First-principles data

When Ti2TaSi6 (C222) is calculated with OFR2, the density of states within about 0.4 eV of the Fermi level is 0.308 states/eV per atom.
When a neutral vacant Cr site (Va_Cr) in TaMo2CrN2 (P4mm) (cell size N_atoms = 24) is calculated with r²SCAN, the density of states within about 0.4 eV of the Fermi level is 0.407 states/eV per atom, the spin polarisation near the Fermi level is -11.41 %, the net spin moment of the cell is 5.859 μB and the largest spin moment on one atom is 2.296 μB.
We ran r²SCAN on Ni2AgCuIn8 (P422) and found that its density of states within about 0.4 eV of the Fermi level is 0.424 states/eV per atom.
We ran vdW-DF2 on La8Ru3Pt2 (P-1) and found that its density of states within about 0.4 eV of the Fermi level is 0.725 states/eV per atom.
When Au4In2Sb (P21/m) is calculated with r²SCAN, the density of states within about 0.4 eV of the Fermi level is 0.387 states/eV per atom.
We ran HSE06 on Ba2Ir3O8 (C2/m) (remark: doubtful: the average over energy may be far from the value at the Fermi level itself, and can even change the other way) and found that its density of states within about 0.4 eV of the Fermi level is 0.227 states/eV per atom.
We ran optB86b-vdW on La substituting for Sr (4-fold site) in Sr5Ge3 (I4/mcm) (10% La) (remark: doubtful: the average over energy may be far from the value at the Fermi level itself, and can even change the other way) and found that its density of states within about 0.4 eV of the Fermi level is 0.417 states/eV per atom.
When PdSe2 (Pa-3) is calculated with HSE12, the density of states within about 0.4 eV of the Fermi level is 0.413 states/eV per atom.
We ran WC on Fe substituting for Nb (4-fold site) in Nb3Si2 (P4/mbm) (8.33% Fe) and found that its density of states within about 0.4 eV of the Fermi level is 0.574 states/eV per atom, its spin polarisation near the Fermi level is -14.01 %, its net spin moment of the cell is 2.795 μB and its largest spin moment on one atom is 2.477 μB.
When Pb substituting for Hf in HfNb3V2N6 (P3m1) (1 in 4) is calculated with GGA-PBEsol, the density of states within about 0.4 eV of the Fermi level is 0.352 states/eV per atom.
When Ta4NiPt (I422) is calculated with BLYP, the density of states within about 0.4 eV of the Fermi level is 0.882 states/eV per atom and the energy of mixing from Ta2Ni and Ta2Pt in the I4/mcm structure is -2.657 meV/atom.
We ran HSE06 on Ag2CuAl (C2/m) and found that its density of states within about 0.4 eV of the Fermi level is 0.256 states/eV per atom.
When Sr2CaYMg8Pt4 (Cm) is calculated with GGA-PBEsol, the density of states within about 0.4 eV of the Fermi level is 0.537 states/eV per atom and the energy of mixing from SrCaMg4Pt2 and SrYMg4Pt2 in the Amm2 structure is 0.289 meV/atom.
We ran HSE06 on Pb substituting for Al in TiNb2Ru4Al (R-3m) (1 in 4) and found that its density of states within about 0.4 eV of the Fermi level is 0.301 states/eV per atom.
When a Mo substitutional on Zr (Mo_Zr) (8-fold site) in Zr5Pt3 (P63/mcm) (1 in every 20 substituted) is calculated with HISS, the density of states within about 0.4 eV of the Fermi level is 0.525 states/eV per atom.
When an In substitutional on Al (In_Al) in BaZn2AlSn (I4mm) (1 in every 5 substituted) is calculated with GGA-PBEsol, the density of states within about 0.4 eV of the Fermi level is 0.336 states/eV per atom.
When Ag5Cu2 (C2/m) is calculated with vdW-DF, the density of states within about 0.4 eV of the Fermi level is 0.255 states/eV per atom.
When Cd substituting for Bi in Sc4GeCBi (P21/m) (1 in 4) is calculated with r2SCAN+SOC, the density of states within about 0.4 eV of the Fermi level is 0.465 states/eV per atom.
We ran GGA-PBEsol on a Ga substitutional on Ag (Ga_Ag) in φ-AgIn2 (I4/mcm) (1 in every 8 substituted) and found that its density of states within about 0.4 eV of the Fermi level is 0.363 states/eV per atom.
We ran PBEsol+SOC on NbCo2 (Fd-3m) and found that its density of states within about 0.4 eV of the Fermi level is 1.521 states/eV per atom.
We ran HSE06 on neutral antisite Au on the Ag sublattice (Au_Ag) in Pd2AuAgSn4 (P2/m) (cell size N_atoms = 32) and found that its density of states within about 0.4 eV of the Fermi level is 0.298 states/eV per atom.
When a B substitutional on C (B_C) (next to 2 Hf and 4 Zr) in HfZr6C2N5 (Imm2) (1 in every 4 substituted) is calculated with GGA-PBEsol, the density of states within about 0.4 eV of the Fermi level is 0.270 states/eV per atom.
When a neutral Ag vacancy (10-fold site) in Ag4Zn2Al (Cmmm) (28-atom cell) is calculated with r²SCAN (remark: doubtful), the density of states within about 0.4 eV of the Fermi level is 0.282 states/eV per atom.
We ran MS0 on ordered Hf0.25Zr0.75Bi (Pmmn) and found that its density of states within about 0.4 eV of the Fermi level is 0.578 states/eV per atom.